Simulation summary

At the RPBE level, a Si dangling bond (backed by two Si and one Ge, a model of the Pb1 centre) near the interface of SiO2 on Si0.5Ge0.5(001) strained to Si (1.0 Å into the Si0.5Ge0.5 from interface 1, total charge 0, reaction: Si• + HCl → Si-Cl + H) (remark: one path at one site in one model; not checked against measurements) shows a relative energy of the initial state (zero: separated neutral dangling bond and HCl gas molecule) of 0.65 eV, a formation energy of the final state from the neutral dangling bond and gas-phase HCl of 2.12 eV and a reaction energy for infinitely separated reactants and products of 2.02 eV. According to HSE06, H interstitial near the GeO₂–Ge(110) interface (1.3 Å into the amorphous GeO2 from interface 2, bonded to 1 O at charge +1, bonded to 1 O at charge -1) (remark: one site in one model; shallow levels aren't counted) has an equilibrium charge state for any Fermi level position in the Ge gap of 1 e. At the PBEsol on rescaled r²SCAN geometries level, Nᵢ in RuO₂ in P4₂/mnm (most stable site, N takes a site of O and pushes that atom out, N next to 1 O, host O displaced off the lattice sites, N taken from N2 gas) (remark: not checked against measurements; run without spin, though r2SCAN would give the crystal moments) shows a heat of solution without zero-point correction of 3.60 eV and a ΔE_sol (with r2SCAN ZPE correction) of 3.63 eV. At the transition-state theory on HSE06-D3(BJ)//r²SCAN+rVV10 level, the reaction O-Ge(OMe)3* + H2O → O-Ge(OH)(OMe)2* + MeOH (co-reactant's ligand exchange; following O-H* + Ge(OMe)4 → O-Ge(OMe)3* + MeOH; the grafted Ge is bonded to one O of the surface) on α-cristobalite SiO₂(101) surface with 4.9 single silanol groups/nm² (1.63 nm² cell) (remark: r2SCAN+rVV10 missed its lab check on barriers; a higher saddle may lie on the way) shows a lg(k/s⁻¹) for passage over the barrier from the adsorbed state at 300 °C of 5.1 and a lg(k/s⁻¹) for passage over the barrier from the adsorbed state at 400 °C of 6.3. At the r2SCAN level, the (Y_Hf–Nb_Hf) defect complex in m-HfO₂ (in its lowest form at each charge) (remark: not checked against measurements) shows a ΔV_rel (q = -1, E_F = E_V) of 6.4 Å³ and a trace of the relaxation volume tensor for q = -1, E_F at the CBM of 5.5 Å³. At the optB88-vdW//rev-vdW-DF2 level, the reaction Al(N(CH3)2)3Cl* → Al(N(CH3)2)2Cl* + N(CH3)2* on Al-terminated D023-ZrAl3(110) (remark: this method puts whole depositions too far uphill) shows a reaction energy with each species adsorbed separately of -1.11 eV. According to r2SCAN, an In atom (neighbours O at 2.04, 2.07, 2.09, 2.09 and 2.32 Å; nearest metal Zn at 3.06 Å) in amorphous In-Ga-Zn oxide (In:Ga:Zn = 2:3:1) (defect-free, quenched sample 4) (remark: not checked against measurements; a learned potential made the glass) has an initial-state indium 1s core-electron binding energy minus its mean value in the film without defects of -0.30 eV. According to r²SCAN-D4/SMD//B3LYP-D4, wet-chemical oxidation of the Si-Si bond in the native-oxide-on-silicon model cluster SiH(OSiH₃)₂-SiH₃ by aqueous H₂O₂ containing HCl (3 further explicit waters, etchant at 1 mol/L, its parts already together, an alternative to the lowest path found, multistep oxidation) (remark: this method missed its lab check) has a Gibbs free energy barrier at 25 °C (largest rise from the reactants or any preceding minimum) of 74.3 kJ mol⁻¹. At the harmonic transition-state theory on r²SCAN+rVV10//rev-vdW-DF2 level, dissociation of adsorbed HCl into adsorbed Cl and H on Si-terminated IrSi(011) (lattice axes ordered b < a < c) precovered with 10.2 P per nm² (1.57 nm² cell) (remark: the same calculation in rev-vdW-DF2 missed its lab check on clean surfaces' barriers; the surface itself rearranges; the layer rearranges into a higher form than its reference, and a lower one may exist; an adsorbed state may be short-lived) shows a log₁₀(k_−1/s⁻¹), reverse step, per site with θ = 1 for each reacting adsorbate, T = 300 °C of 6.7. According to r2SCAN, diffusion of the interstitial N along the coincidence interface of Al-terminated θ-CuAl2(001) with O-terminated α-quartz SiO2(0001) (matched at 3:5 surface cells, rotated by 15°, SiO2 strained by 3.5% and -0.4%) (remark: this method missed its lab check; an idealized interface; some host atoms leave their sites in the lowest form) has a migration barrier E_m, [010] direction of 2.39 eV, a migration barrier E_m, [-100] direction of 2.39 eV, a minimum migration barrier over directions, relative to the bulk value of 0.62 eV and a migration barrier in the easiest direction minus the bulk's, plus the segregation energy of -0.70 eV. At the PBEsol on rescaled r²SCAN geometries level, interstitial Cl in Ni2Al3 in P-3m1 (most stable site, Cl taken from HCl with release of H2) (remark: not checked against measurements; the lowest interstitial has a host atom off its site, which may take a high barrier to reach; in the undisturbed crystal it would dissolve less, bind to vacancies much more strongly and perhaps move faster) shows a heat of solution without zero-point correction of 2.60 eV and a ΔE_sol (with r2SCAN ZPE correction) of 2.60 eV. At the HSE06 level, nitrogen on the oxygen site near the interface of a-HfO₂ on a-InGaZn₄O₇ (6.5 Å into the amorphous InGaZn4O7 from interface 2, at a site bonded to 1 Ga + 1 In + 2 Zn) (remark: one site in one model; the glass itself may hold the carrier; includes a wider rearrangement of the stack; not converged with the cell's size; an unsure charge correction; this method missed its lab check; includes rebonding) shows a configuration-coordinate difference ΔQ between the +5 and -1 charge states of 47.6 amu^½ Å. According to harmonic transition-state theory on r²SCAN+rVV10//rev-vdW-DF2, the reaction HfCp(NH)Cl2* → HfCpCl2* + NH* on Hf/N-terminated HfN(100) (remark: the same calculation in rev-vdW-DF2 missed its lab check on barriers) has a log10 k_f(200 °C) in s⁻¹ of -4.4, a log10 k_f(300 °C) in s⁻¹ of -1.4, a log10 k_f(400 °C) in s⁻¹ of 0.7 and a log₁₀(k_−1/s⁻¹), reverse step, per site with θ = 1 for each reacting adsorbate, T = 300 °C of 9.3. According to HSE06 ΔSCF on r²SCAN+rVV10 geometries, a Si atom (in ClH2Si; bonded to 2 H and Cl, and to O of the surface) of reacted SiH2Cl2 (split into ClH2Si (on O) and Cl (on In)) on In₂O₃(111) (bixbyite, clean surface) (coverage 0.56 per nm²) (remark: its lab check passed, but had no case like this; other products may be lower) has a Si 2p3/2 binding energy (referenced to the vacuum level of the adsorbate-free surface, calibrated to one measured line) of 107.76 eV. At the PW6B95-D3(BJ)//ωB97X-D3(BJ) level, the pre-reactive complex of the gas-phase protonolysis reaction Hf(N(CH₃)₂)4 + HCOOH -> Hf(N(CH₃)₂)3(HCOO) + HN(CH₃)₂ (singlet) (remark: not checked against measurements) shows an enthalpy change from the free reactants at 298 K of -42.3 kJ mol⁻¹. At the rev-vdW-DF2 level, the reaction Al(acac)* → Al* + acac* on Al/Cu-terminated θ-CuAl2(101) (acac: acetylacetonate) (remark: DFT didn't follow the whole path) shows a transition-state Al–O bond length for the bond being broken of 2.24 angstrom, a rigid-slab imaginary frequency at the first-order saddle point, given as a positive number of 55 1/cm, a Q_ads^TS (Bader, net) of -0.49 e and a ZPE(TS) − ZPE(reactant state) of -0.01 eV. According to r²SCAN on r²SCAN+rVV10 geometries, a surface Ti atom (bonded to 8 Si, and to S of the adsorbate; 0.1 Å below the adsorbate-free surface's top heavy atom) beside adsorbed atomic S on clean (001)-oriented C54 TiSi₂ surface (coverage 0.64 per nm²) (remark: the thin slab distorts; the surface is metastable, as it has a lower form) has a Bader effective charge of titanium in the ground state of 1.24 e and a Bader atomic charge q(Ti) in the core-hole final state, hole charge counted of 0.84 e. At the r2SCAN level, Cᵢ diffusion in VSi₂ in P6₂22 (remark: not checked against measurements; reaching this path from the most stable site may cost more) shows an activation barrier for 3D migration neglecting zero-point vibrational energy of 1.44 eV and a ZPE-corrected migration barrier for 3D diffusion of 1.42 eV. At the transition-state theory on PBEsol level, a single W adatom on Cu(100) with 0.25 ML Pt substituted into the top layer (remark: not checked against measurements; a lower site may have been missed; the adatom is metastable, as it's lower once it enters or rearranges the surface; functionals disagree on its spin; the added element's arrangement is assumed; the prefactor is assumed, and may be tenfold off) shows an exchange frequency per pathway with a surface atom at 25 °C of 56000 s⁻¹, an exchange frequency per pathway with a surface atom at 100 °C of 2.9e+06 s⁻¹, an exchange frequency per pathway with a surface atom at 250 °C of 2.8e+08 s⁻¹ and an exchange frequency per pathway with a surface atom at 400 °C of 3.8e+09 s⁻¹. According to LAK on r²SCAN geometries, a 3C-SiC crystal (F-43m) with 1.5×10²¹ manganese atoms per cubic centimeter incorporated on 3.12% of its silicon sites (periodic array of neutral dopants, at the undoped r2SCAN lattice, no spin-orbit coupling) (remark: not checked against measurements) has a calculated centroid of the lowest majority-spin Mn-d-derived gap state relative to E_VBM of 1.55 eV, a calculated bottom of the lowest majority-spin Mn d level in the gap (above the valence band edge) of 1.39 eV, a calculated top of the lowest majority-spin Mn d level in the gap above the valence band edge of 1.73 eV, a filling of the lowest majority-spin Mn d level in the gap of 51 % and a share on Mn of the lowest majority-spin Mn d level in the gap of 49 %. At the r2SCAN level, an O atom (bonded to 3 In; 3.35 Å from the defect) at interstitial H (charge +1; as a hydroxyl; nearest metals Zn at 2.3 Å, In at 2.6 Å, In at 2.7 Å, In at 2.8 Å and In at 3.0 Å) in amorphous InZnO_x (In/Zn = 2/1) (remark: not checked against measurements; a learned potential made the glass; without the cell's charged background, about 0.2 eV higher per unit of positive charge; with the core hole its sign may differ) shows an initial-state oxygen 1s core-electron binding energy minus its mean value in the film without defects of -0.07 eV and an initial-state ΔBE(O 1s) vs. the same atom without the defect of -0.02 eV. At the PBE0-D3(BJ)/SMD//B3LYP-D4 level, aqueous-phase Ti–O bond scission via O-attack of NH₂OH on the TiO₂ model cluster Ti(OH)₃-OTi(OH)₃ (3 further explicit waters, etchant at 1 mol/L, a path on which the metal first binds the new group) (remark: this method missed its lab check; the change with temperature is unreliable; the metal has fewer neighbors than in many solids, so may react far more easily than its film; the metal may hold too few waters; ωB97M-V's barriers on metals are below measured ones; forms with a further bridge, which can be much lower, were left out) shows a log10 of the Eyring rate constant per bond (s⁻¹) at 80 °C and 1 M etchant of 4.7. At the r²SCAN+rVV10//rev-vdW-DF2 level, the TiCl₄* → TiCl₃* + Cl* step on Al-terminated Al₃Ti(110) at a CH₃ precoverage of 7.1 nm⁻² (1.4 nm² cell) (remark: the same calculation in rev-vdW-DF2 missed its lab check on clean surfaces' barriers; the layer has a lower arrangement that the search missed; the surface itself rearranges; the layer rearranges into a higher form than its reference, and a lower one may exist; the search may have missed a lower arrangement of the layer; the layer is metastable; getting through the layer probably has a higher barrier; only an estimate, as no saddle converged; it binds differently on the clean surface) shows a ΔE_TS relative to the clean surface (gas-phase reference for both) of 1.71 eV. According to rev-vdW-DF2, Cl loss from adsorbed NiCl₂ to give NiCl* and Cl* on the Ni/Si termination of NiSi(111) in the presence of preadsorbed Si (2.6 atoms nm⁻²) (1.16 nm² cell) (remark: this method missed its lab check on clean surfaces' barriers) has a reverse barrier referenced to the products adsorbed separately of 0.81 eV, an energy of the activated complex relative to the reactant in the gas phase of -3.40 eV and a ΔE_TS relative to the clean surface (gas-phase reference for both) of 0.54 eV. At the r²SCAN-D4//ωB97X-D3(BJ) level, the metathesis reaction GaH₂F + SiH₄ → GaH₃ + SiH₃F in the gas phase (remark: not checked against measurements) shows a heat of reaction ΔH at 298 K of -18.7 kJ mol⁻¹. At the r²SCAN+rVV10 on rescaled r²SCAN geometries level, C bound to the Si vacancy in TaSi₂ in P6₂22 (C next to 5 Si and 5 Ta, including the vacancy's formation, C taken from CH4 with release of H2, removed Si referred to the pure element) (remark: not checked against measurements) shows a heat of solution without zero-point correction of 4.67 eV and a ΔE_sol (with r2SCAN ZPE correction) of 4.04 eV. At the DD-r²SCAN level, Li on Ga's site next to Mg on Ga's site in wurtzite GaN in P63mc (net spin 1 μB at charge -2 and 0 μB at charge -3) (remark: the pair isn't bound at some charges; from an extrapolated curve; such barriers missed their lab check, and real ones can be far lower) shows a classical thermal barrier for hole capture from the 1D configuration-coordinate model, starting charge state -3 of 1.23 eV. At the r²SCAN+rVV10 level, a free-standing (011) film of 8 cation layers cut from polar orthorhombic (Pca21) Hf0.5Zr0.5O2 (polar axis c, Hf and Zr in alternate planes, 1×2 cell, with 3 × (OH⁻ added on the positive face and H⁺ added on the negative face) per 75 Å² cell) (remark: not checked against measurements; the bare film is only metastable; it may have no barrier to the lower form; sensitive to the arrangement of H; only metastable) shows an ionisation energy minus that of the adsorbate-free film (taken from the bulk valence band edge, mean of both sides) of 0.38 eV. At the r2SCAN level, GaN (hexagonal, P63mc) with 2.78% Cl occupancy on the N site (1.2×10²¹ cm⁻³) (periodic array of neutral dopants, at the undoped r2SCAN lattice, no spin-orbit coupling) (remark: the same calculation in HSE06 missed its lab check) shows a calculated dopant-induced band-gap change ΔE_g between host-derived band edges of -0.049 eV. At the DD-RSH-CAM level, Sr on Ga's site in GaAlSb2 in P-4m2 (an ordered alloy) (remark: a further charge may be stable; this method missed its lab check) shows a highest stable charge state of 0.00 e and a lowest thermodynamically stable charge state of -1 e. At the r2SCAN level, Zn on Hf's site near the interface of amorphous HfO2 on amorphous InGaZnO4 (0.5 Å into the amorphous HfO2 from interface 2, at a site bonded to 8 O) (remark: one site in one model; the glass itself may hold the carrier; involves a charge at which the stack's own anions bond to each other; not converged with the cell's size; the same calculation in HSE06 missed its lab check) shows an ε(0/-2) − E_VBM, a-InGaZnO₄ of 0.90 eV. At the r²SCAN+rVV10 level, the band of the rock of CH3 bonded to Si (the highest in wavenumber of 3 such; 3 modes per cell) at the reacting site after the step SiMe3Cl → SiMe3* + Cl* on bare TiN(100) (1.2 nm² cell) (remark: not checked against measurements; the product may have lower forms) shows an I_IR per cell (E ⊥ surface) of 75 km/mol.